DFT results

compound, symmetry, functional, calculated band gap [eV]
monoclinic Sr5SnTe6, #12, r²SCAN+rVV10, 2.1
monoclinic Ag4ZnIn, #12, r²SCAN, 0.0
orthorhombic Hf4PtCu, #65, r²SCAN, 0.0
NiRh2O4, I41/amd, HSE, 2.5
orthorhombic CsNaHfO3, #63, HSE, 5.4
monoclinic La4PNTe2, #10, HSE, 0.0
Fr2NbSCl5, I4mm, HSE, 3.0
C15H17N5S2, P-1, r²SCAN+rVV10, 2.2
CdSn2O2BrCl, Cm, HSE, 2.8
trigonal RbPtAtO6, #149, HSE, 2.1
triclinic HgVO3, #2, HSE, 2.7
triclinic Hg2ReO5, #2, HSE, 2.4
tetragonal Mg2AgAu5, #139, r²SCAN, 0.0
tetragonal WRuIr6, #123, r²SCAN, 0.0
monoclinic AsOCl, #5, HSE, 4.4
rhombohedral GaSnBiTe, #160, r²SCAN+rVV10, 0.0